DFT results

Formula	Space group	Method	Result	observed
CuNaK₂F₆	Fm3̄m, #225	r²SCAN+U	ρ 3.38 g/cm³; signed distance to the hull of all other phases (positive above) -45 meV atom⁻¹	-
Y₅TlTe₅	Cm, #8	r2SCAN meta-GGA	ρ 6.04 g/cm³; signed distance to the hull of all other phases (positive above) 20 meV atom⁻¹; cohesive energy per atom 4.54 eV per atom; DOS at the Fermi level 0.23 per eV per atom	-
Co₂FeMn	Fm3̄m, #225	r2SCAN meta-GGA	ρ 8.27 g/cm³; signed distance to the hull of all other phases (positive above) 19 meV atom⁻¹; cohesive energy per atom 4.52 eV per atom; DOS at the Fermi level 0.38 per eV per atom	-
In₆YLa	P4/mmm, #123	r2SCAN meta-GGA	ρ 7.39 g/cm³; signed distance to the hull of all other phases (positive above) 3 meV atom⁻¹; cohesive energy per atom 3.37 eV per atom; DOS at the Fermi level 0.51 per eV per atom	-
V4BeC2	Cmcm	r2SCAN meta-GGA	ρ 5.45 g/cm³; signed distance to the hull of all other phases (positive above) 21 meV atom⁻¹; cohesive energy per atom 5.89 eV per atom; DOS at the Fermi level 0.52 per eV per atom	-
CdBaO₂	Pnma, #62	r²SCAN+rVV10	ρ 7.01 g/cm³; signed distance to the hull of all other phases (positive above) -21 meV atom⁻¹; cohesive energy per atom 4.41 eV per atom	-
PbTi₃N	Cmcm, #63	r2SCAN meta-GGA	ρ 7.81 g/cm³; signed distance to the hull of all other phases (positive above) -11 meV atom⁻¹; cohesive energy per atom 5.27 eV per atom; DOS at the Fermi level 0.65 per eV per atom	-
IrLaCa₂	Pnma, #62	vdW-DF-cx	ρ 5.86 g/cm³; signed distance to the hull of all other phases (positive above) 28 meV atom⁻¹; DOS at the Fermi level 0.65 per eV per atom	-
InRhCa₄	P1̄, #2	r2SCAN meta-GGA	ρ 3.52 g/cm³; signed distance to the hull of all other phases (positive above) -4 meV atom⁻¹; cohesive energy per atom 3.12 eV per atom; DOS at the Fermi level 0.41 per eV per atom	-
AlSiTe3	P-31m	r²SCAN+D4	ρ 4.95 g/cm³; signed distance to the hull of all other phases (positive above) -8 meV atom⁻¹	-
GaCdBa₃	Cmcm, #63	r²SCAN+rVV10	ρ 4.89 g/cm³; signed distance to the hull of all other phases (positive above) 27 meV atom⁻¹; cohesive energy per atom 2.53 eV per atom; DOS at the Fermi level 0.63 per eV per atom	-
Sc10Ga3Te3	P-62m	r²SCAN+rVV10	ρ 5.04 g/cm³; signed distance to the hull of all other phases (positive above) 19 meV atom⁻¹; cohesive energy per atom 4.51 eV per atom; DOS at the Fermi level 0.57 per eV per atom	-
Zn₃Na₄S₅	Pnma, #62	r2SCAN meta-GGA	ρ 3.15 g/cm³; signed distance to the hull of all other phases (positive above) -5 meV atom⁻¹; cohesive energy per atom 3.11 eV per atom	-
Zr₂NTe	R3m, #160	r2SCAN meta-GGA	ρ 7.59 g/cm³; signed distance to the hull of all other phases (positive above) 216 meV atom⁻¹; cohesive energy per atom 5.89 eV per atom; DOS at the Fermi level 0.51 per eV per atom	-
NiBaS₂	P4/nmm, #129	optB86b-vdW	ρ 5.09 g/cm³; signed distance to the hull of all other phases (positive above) 9 meV atom⁻¹; DOS at the Fermi level 0.34 per eV per atom	density = 4.93 g/cm³ (tetragonal, single crystal, from cell volume, X-ray)
Mo₂HfO₈	P3̄m1, #164	r²SCAN+rVV10	ρ 4.91 g/cm³; signed distance to the hull of all other phases (positive above) 27 meV atom⁻¹; cohesive energy per atom 6.32 eV per atom	-
Hf₆N	P3̄1m, #162	r2SCAN meta-GGA	ρ 13.10 g/cm³; signed distance to the hull of all other phases (positive above) 11 meV atom⁻¹; cohesive energy per atom 6.74 eV per atom; DOS at the Fermi level 0.66 per eV per atom	-
Sc₅Si₂Sb₂	Cmce, #64	r2SCAN meta-GGA	ρ 4.50 g/cm³; signed distance to the hull of all other phases (positive above) -27 meV atom⁻¹; cohesive energy per atom 4.82 eV per atom; DOS at the Fermi level 0.72 per eV per atom	-
CsMnVF6	Imma	r²SCAN+U	ρ 3.91 g/cm³; signed distance to the hull of all other phases (positive above) -16 meV atom⁻¹	-
Os₂ThSiC	Cmcm, #63	r2SCAN meta-GGA	ρ 13.59 g/cm³; signed distance to the hull of all other phases (positive above) -52 meV atom⁻¹; cohesive energy per atom 7.48 eV per atom; DOS at the Fermi level 0.34 per eV per atom	-
Al₄Bi₂O₉	Pbam, #55	r2SCAN meta-GGA	ρ 6.21 g/cm³; signed distance to the hull of all other phases (positive above) -27 meV atom⁻¹; cohesive energy per atom 5.63 eV per atom	density = 6.22 g/cm³
LaGa2	P6/mmm	r2SCAN meta-GGA	ρ 6.44 g/cm³; signed distance to the hull of all other phases (positive above) -73 meV atom⁻¹; cohesive energy per atom 4.02 eV per atom; DOS at the Fermi level 0.45 per eV per atom	-
Nd₂O₂Se	P3̄m1, #164	HSE06+D3	ρ 7.05 g/cm³; signed distance to the hull of all other phases (positive above) -121 meV atom⁻¹	-
Co₂Ge₃O₈	Pmn2₁, #31	r²SCAN+U	ρ 5.73 g/cm³; signed distance to the hull of all other phases (positive above) 18 meV atom⁻¹	Co2Ge3O8 (ordered spinel, P4332): density = 5.51 g/cm³ (X-ray density)
ScInF6	R-3	r2SCAN meta-GGA	ρ 3.72 g/cm³; signed distance to the hull of all other phases (positive above) 1 meV atom⁻¹; cohesive energy per atom 4.99 eV per atom	-
half-Heusler BiNiSc	-	r²SCAN+rVV10	ρ 8.77 g/cm³; signed distance to the hull of all other phases (positive above) -136 meV atom⁻¹; cohesive energy per atom 4.58 eV per atom	-
Ta₃HfSi₂	Fmm2, #42	r2SCAN meta-GGA	ρ 13.04 g/cm³; signed distance to the hull of all other phases (positive above) 34 meV atom⁻¹; cohesive energy per atom 7.22 eV per atom; DOS at the Fermi level 0.54 per eV per atom	-
Cd₃Se₂S	Cc, #9	r²SCAN+rVV10	ρ 5.36 g/cm³; signed distance to the hull of all other phases (positive above) 3 meV atom⁻¹; cohesive energy per atom 2.82 eV per atom	-
Cr₂Ga₄O₉	P3̄c1, #165	r2SCAN meta-GGA	ρ 6.03 g/cm³; signed distance to the hull of all other phases (positive above) 28 meV atom⁻¹; cohesive energy per atom 5.10 eV per atom	-
Al₂Ag₂SeS₃	C2, #5	r²SCAN+rVV10	ρ 4.25 g/cm³; signed distance to the hull of all other phases (positive above) 3 meV atom⁻¹; cohesive energy per atom 4.06 eV per atom	-
BiSc₄S₂	R3̄m, #166	r2SCAN meta-GGA	ρ 5.04 g/cm³; signed distance to the hull of all other phases (positive above) 152 meV atom⁻¹; cohesive energy per atom 4.82 eV per atom; DOS at the Fermi level 0.64 per eV per atom	-
Ca3Bi2	P-3m1	r²SCAN+rVV10	ρ 5.11 g/cm³; signed distance to the hull of all other phases (positive above) 27 meV atom⁻¹; cohesive energy per atom 3.38 eV per atom	-